DFT results

Task: estimate the r²SCAN+rVV10 shifted to the HSE06 gap result for lizardite-1T (Mg$_{3}$Si$_{2}$O$_{9}$H$_{4}$).
Answer: refractive index at 589 nm (across c) 1.54 and refractive index at 589 nm (along c) 1.57
In experiments on Mg3Si2O9H4 (serpentine), the refractive index is 1.56 (at 589 nm, single value for birefringent mineral).

Q: What does r²SCAN+U+rVV10 shifted to the HSE06 gap give for KTlVCl4 [I4mm]?
A: The refractive index at 589 nm (across c) is 1.87 and the refractive index at 589 nm (along c) is 1.88.